| crystal | case | functional | remark | bond length F-Ta (to the surface) [Å] | height above the adsorbate-free surface's top heavy atom [Å] |
|---|---|---|---|---|---|
| distorted, bare (100) slab of cubic TaN | F atom (bonded to Ta of the surface) of reacted CF (split into C (on N and Ta) and F (on Ta)), coverage = 0.65/nm2 | r2SCAN+rVV10 | the thin slab distorts; the surface is metastable, as it has a lower form; other products may be lower | 1.91 | 1.4 |